According to scalar-relativistic r2SCAN, the isolated neutral O–Co diatomic system (putative electronic ground state) has an energy of the next electron configuration found above the lowest (1.1 Å apart) of 0.80 eV, an energy of the next electron configuration found above the lowest (1.2 Å apart) of 0.75 eV, an energy of the next electron configuration found above the lowest (1.3 Å apart) of 0.24 eV and an energy of the next electron configuration found above the lowest (1.4 Å apart) of 0.02 eV. According to r2SCAN+rVV10, polar orthorhombic (Pca21) HfO2 with Sn on 6.25% of the cation sites ((111) film at 0% biaxial strain, one quasi-random Hf30Sn2O64 cell) (remark: not checked against measurements) has a mean static permittivity (at fixed strain) of 20.8, a static permittivity normal to the film (at fixed strain) of 20.6, a mean optical permittivity of 4.73, a static permittivity along the long axis a (at fixed strain) of 18.4, a static permittivity along b (at fixed strain) of 22.4 and a static permittivity along the polar axis c (at fixed strain) of 21.7. At the PBE0-D3(BJ) level, the gas-phase reaction SiCl4 + H2S → SiCl3(SH) + HCl (remark: not checked against measurements) shows a reaction enthalpy at 298 K of 28.1 kJ/mol and a reaction entropy at 298 K and 1 bar of 14 J/(mol K). At the ωB97M-V/SMD//B3LYP-D4 with no outer waters level, [Ru(NO3)(H2O)5]⁺(aq) (octahedral, singlet, ligand bound by 1 O; ligand, in any protonation state: nitrate) shows a HOMO energy of -8.237 eV, a LUMO energy (may be a diffuse state) of 0.450 eV, a continuum solvation energy of -381.6 kJ/mol and a dipole moment (about the center of mass) of 16.44 D. At the PBEsol (partly with r2SCAN force constants) + T-matrix and Boltzmann transport level, B at an interstitial site in 4H-SiC (4H, q = +3, without phonon-carrier scattering, isotropic average) (remark: the same calculation in r2SCAN missed its lab check on dopants that give free carriers; the defect's scattering is probably a little low; from a small supercell, whose images affect the defect strongly) shows a lattice thermal conductivity at 300 K (1e17 defects/cm³) of 425 W/(m K), a lattice thermal conductivity at 300 K (1e18 defects/cm³) of 422 W/(m K), a lattice thermal conductivity at 300 K (1e19 defects/cm³) of 399 W/(m K), a lattice thermal conductivity at 300 K (1e20 defects/cm³) of 307 W/(m K) and a lattice thermal conductivity at 300 K (1e21 defects/cm³) of 178 W/(m K). According to r2SCAN-D4//ωB97X-D3(BJ), the gas-phase dissociation W(NtBu)2(NMe2) → W(NtBu)2 + NMe2 (remark: not checked against measurements) has a bond dissociation energy at 0 K of 3.87 eV. At the r2SCAN+rVV10 level, w-Al0.75Sc0.25N:(Hf,C) with Hf substituting 4.17% of cations and C substituting 4.17% of anions (0 GPa, Al34Sc12Hf2C2N46 quasirandom supercell, single configuration) shows an effective coordination number of N of 3.8, a mean bond length of N of 1.940 Å, an effective coordination number of C of 3.9 and a mean bond length of C of 1.995 Å. According to PW6B95-D3(BJ)//ωB97X-D3(BJ), the bimolecular oxidative-addition reaction between PtCl2(CO)2(g) and HI(g) producing PtHCl2I(CO)2(g) (remark: the same calculation in ωB97M-V missed its lab check on activation energies) has an activation enthalpy at 298 K (from separated reactants, singlet path) of 115.7 kJ/mol. At the LAK on r2SCAN geometries level, an In atom (bonded to 4 O and 1 H; to 5 O without the defect; 2.23 Å from the defect) at an O vacancy holding one H (charge +1; as H on metal; the missing O was bonded to 3 In and 1 Ga; nearest metals In at 2.1 Å, Ga at 2.2 Å, In at 2.3 Å, In at 2.7 Å and Zn at 3.0 Å) in amorphous 4:1:1 indium-gallium-zinc oxide (remark: such values missed their lab check, which had only other elements; a learned potential made the glass) shows a quadrupole coupling C_Q of ¹¹⁵In of 287 MHz. At the binary-encounter-Bethe (BEB) theory on Hartree-Fock orbitals with an ωB97M-V threshold level, gaseous HfCp2F (name: bis(cyclopentadienyl)fluorohafnium) (remark: not checked against measurements; Hartree-Fock's electronic state may differ from DFT's) shows a total electron-impact ionization cross section at 50 eV of 24.8 Å², a total electron-impact ionization cross section at 70 eV of 26.3 Å², a total electron-impact ionization cross section at 100 eV of 25.7 Å², a total electron-impact ionization cross section at 200 eV of 20.6 Å², a total electron-impact ionization cross section at 500 eV of 12.2 Å² and a total electron-impact ionization cross section at 1000 eV of 7.42 Å². According to PBEsol on r2SCAN geometries, Sn_Ta in a-Ta50Si20N30 (avg. over sites) (remark: not checked against measurements; a learned potential made the glass; some hops end in hardly any well; sites were chosen for an easy hop of the host's atom) has a barrier to hop into a neighbouring Ta vacancy of 0.73 eV and an activation energy of the vacancy hop relative to Ta's own (barrier difference less binding) of -1.59 eV. At the r²SCAN level, Ga on Zr's site next to N on O's site in monoclinic ZrO2 (P21/c) (charge +2, at a 3-fold site of O, C1 symmetry, atom: the defect's N, with 2 O, 1 Ga and 1 Zr as neighbours) shows an on-site force constant (stiffest axis, with all other atoms held) of 34.4 eV/Å², an on-site force constant (middle axis, with all other atoms held) of 21.0 eV/Å² and an on-site force constant (softest axis, with all other atoms held) of 15.7 eV/Å². According to harmonic transition-state theory on RPBE//rev-vdW-DF2, CH3C(O)2CHC(CH3)O* dissociation to CH3C(O)2CHC(CH2)O* + H* at the (110) surface of molybdenum has a log10 of the forward rate constant in s⁻¹ (200 °C) of 8.1, a log10 of the forward rate constant in s⁻¹ (300 °C) of 8.9, a log10 of the forward rate constant in s⁻¹ (400 °C) of 9.5 and a log10 of the backward rate constant in s⁻¹ (300 °C, per site at unit coverages) of 4.8. According to r2SCAN+rVV10, a gain peak (mostly the symmetric N-H stretch of NH2 bonded to Si) in the infrared difference spectrum (after less before, reacting groups only, field normal to the surface, 20 cm-1 line width) of the step NH3(g) → NH2* + H* (at the two atoms of one dimer (bare Si and bare Si)) on clean (2 × 1) Si(001) surface (slab model with a cell area of 2.4 nm²) (remark: the product may have lower forms) has a harmonic wavenumber of 3517 cm-1. According to optB88-vdW//r2SCAN+rVV10, the reaction N-H* + Ta(NtBu)(NMe2)3 → N-Ta(NHtBu)(NMe2)3* (Ta(NtBu)(NMe2)3 = (tert-butylimido)tris(dimethylamido)tantalum) on NH2/NH-terminated amorphous Si3N4 (4.3 NH2/nm², 4.3 NH/nm²) (1.16 nm² periodic slab model) (remark: r2SCAN+rVV10 missed its lab check on barriers; crowded by its periodic images; its edge-sharing tetrahedra may be unusually reactive; one patch of a glass that a learned potential made; the slab has a lower form) has an activation barrier (from the adsorbed state) of 0.70 eV. At the r2SCAN+rVV10 level, a free-standing (101) film of 5 cation layers cut from tetragonal (P42/nmc) HfO2 (indexed on a 3.6 × 3.6 × 5.2 Å cell, 2×1 cell, bare) (remark: the same calculation in HSE06 missed its lab check; the k-mesh can miss a band edge) shows an ionisation energy (from the bulk band edge, mean of both faces) of 7.67 eV. According to LAK on r2SCAN geometries, an O atom (bonded to 1 In, 1 Ga and 1 Zn; 2.84 Å from the defect) at an O vacancy (charge +2; the missing O was bonded to 3 Ga; nearest metals Ga at 2.5 Å, Ga at 2.6 Å, Ga at 2.8 Å, Zn at 3.5 Å and Ga at 3.6 Å) in amorphous 1:2:1 indium-gallium-zinc oxide (remark: such values missed their lab check; a learned potential made the glass; includes a lasting rearrangement of the glass) has a quadrupole coupling C_Q of ¹⁷O of -4.35 MHz. At the PBE0-D3(BJ)//ωB97X-D3(BJ) level, gaseous WCl2Br2 (name: dibromodichlorotungsten) (remark: not checked against measurements) shows a vertical ionization energy of 8.14 eV, an adiabatic ionization energy of 7.92 eV, a vertical electron affinity of 1.67 eV, an adiabatic electron affinity of 2.20 eV and an anion vertical detachment energy of 2.78 eV. According to transition-state theory on r2SCAN+rVV10, the reaction Si-O + H2S → Si-SH + H-O of one molecule with one Si-O bond in low-k organosilicate glass (SiCOH) with a 2:3 CH3:Si ratio (Si27C18O45H54 supercell) (attack on Si bonded to 3 O and 1 C, cleaving one 1.63 Å bond to O that bridges 2 Si at 140°, site chosen for low TS energy) (remark: not checked against measurements; the glass is a bond-switching model; rough, as the saddle's unstable mode wasn't resolved; no tunnelling or back reaction) has a log10 of the prefactor in s⁻¹ (including the zero-point term, 25 °C) of 10.3, a log10 of the rate constant in s⁻¹ (once the molecule is beside the bond, 400 °C) of -2.8, a log10 of the rate per bond in s⁻¹ (in equilibrium with the gas at 1 bar, 400 °C) of -6.6, a log10 of the prefactor in s⁻¹ (including the zero-point term, 400 °C) of 10.7, a log10 of the rate constant in s⁻¹ (once the molecule is beside the bond, 900 °C) of 3.1 and a log10 of the rate per bond in s⁻¹ (in equilibrium with the gas at 1 bar, 900 °C) of -1.6. According to optB86b-vdW on r2SCAN geometries, an Ag-for-Ta substitution in Ta2N (P-31m) (remark: not checked against measurements) has a solution energy (against bulk Ag and bulk Ta) of 3.29 eV. At the HSE06 + transition-state theory with a kT/h prefactor level, a Si dangling bond (backed by three Si) near the interface of Al2O3 on Si(001) (0.9 Å into the Si from interface 1, the upper (001) face of Si against Al2O3, total charge 0, reaction: Si-H → H in one of that atom's back bonds) (remark: one path at one site in one model; this method missed its lab check) shows a log10 of the zero-point-corrected forward rate per second (at 125 °C) of -9.0, a log10 of the zero-point-corrected forward rate per second (at 400 °C) of 0.2, a log10 of the zero-point-corrected reverse rate per second (at 125 °C) of 3.1 and a log10 of the zero-point-corrected reverse rate per second (at 400 °C) of 7.3. At the r2SCAN-D4//ωB97X-D3(BJ) level, the gas-phase dissociative ionization e⁻ + Al(vinyl)Cl2 → AlCl2⁺ + C2H3 + 2 e⁻ (remark: not checked against measurements) shows a thermochemical threshold energy at 0 K of 11.58 eV. At the scalar-relativistic r2SCAN level, the isolated neutral N–Bi diatomic system (interaction energy as a fraction of the bare internuclear repulsion, lowest state identified) (remark: not checked against measurements) shows a screening function (0.5 Å apart) of 0.0569, a screening function (0.6 Å apart) of 0.0386 and a screening function (0.7 Å apart) of 0.0265. At the HSE06 on r2SCAN geometries level, an In atom (bonded to 5 O at 2.07 to 2.23 Å) in amorphous 2:1:2 indium-gallium-zinc oxide (undefected host, quenched structure no. 2) (remark: such values missed their lab check, which had only other elements; a learned potential made the glass) shows a quadrupole coupling C_Q of ¹¹⁵In of 281 MHz. At the HSE06 + Boltzmann transport with a constant mean free path level, rubidium-intercalated graphite (RbC8) (structure optimized with r2SCAN, axes chosen so that c > b > a) (remark: the same calculation in r2SCAN missed its lab check; so anisotropic that a polycrystal's value can lie far from the mean) shows an apparent carrier density from the size of the mean Hall coefficient at 295 K of 1.77 ×10²² cm⁻³ and a Hall mobility at 295 K per nm of mean free path of 1.55 cm²/(V s). At the r²SCAN level, a Ga atom (bonded to 5 O; 3.86 Å from the defect) at an O vacancy (charge 0; the missing O was bonded to 3 In; nearest metals In at 1.7 Å, In at 1.9 Å, In at 2.6 Å, Ga at 3.4 Å and Ga at 3.5 Å) in amorphous In-Ga oxide (In:Ga = 1:1) (remark: such values missed their lab check; a learned potential made the glass) shows a quadrupole coupling C_Q of ⁷¹Ga of 18.8 MHz and a field-gradient asymmetry η of 0.49. At the r²SCAN level, the tetragonal polymorph of ZrO2 (P42/nmc) with tin replacing 12.5% of the host cations (0 GPa, Zr28Sn4O64 quasirandom supercell, single configuration) (remark: the same calculation in r2SCAN+rVV10 missed its lab check; the tetragonal cell is distorted, and is tetragonal only on average; functionals disagree widely) shows a mean static permittivity (at fixed strain) of 111.3, a lowest principal static permittivity (at fixed strain) of 17.9, a middle principal static permittivity (at fixed strain) of 62.4 and a highest principal static permittivity (at fixed strain) of 253.8. According to HSE06+rVV10 on r2SCAN+rVV10 geometries, one Co atom on a free-standing trigonal-prismatic (1H) MoSe2 monolayer missing one Se atom from its upper face (remark: the same calculation in r2SCAN+rVV10 missed its lab check) has a binding energy (at its deepest site, against the free atom, positive if bound) of 3.43 eV, an energy relative to the free atom (at the transition state for passing through) of 0.07 eV, an energy relative to an adatom on the pristine sheet (at its deepest site) of -2.31 eV and an energy relative to an adatom on the pristine sheet (at the transition state for passing through) of 1.19 eV. At the optB88-vdW//PBE0-D3(BJ) level, the gas-phase reaction Co(acac)2 → Co(acac)(CH3) + CH3C(O)CHCO (acac: acetylacetonate) (remark: not checked against measurements) shows a reaction enthalpy at 298 K of 279.9 kJ/mol. At the ωB97X-D3(BJ) level, gaseous Fe(CO)⁺ (quartet, cation of: carbonyliron) shows a zero-point energy of 0.201 eV. According to DD-PBE0 on HSE06 geometries, an Al-for-Zn substitution neighboring a Zn-site vacancy in wurtzite ZnO (charge 0, spin 1/2, about C1 symmetry, nucleus: O with 4 Zn at 1.97 to 1.99 Å, 3.0 Å from the atom with the most spin) has an isotropic ¹⁷O hyperfine coupling a of -3.71 MHz, an axial ¹⁷O hyperfine coupling b (A∥ = a + 2b) of -5.64 MHz, a quadrupole coupling eQVzz/h of ¹⁷O of -0.49 MHz and a net spin on the atom (in its Voronoi cell) of 0.030 electrons. At the ωB97X-D3(BJ) level, gaseous GeH3(vinyl) (name: vinylgermane) shows a Hirshfeld charge on the Ge atom of 0.29 e, a Hirshfeld charge on each lone H on the central Ge of -0.06 e and a Hirshfeld charge on the vinyl ligand of -0.11 e.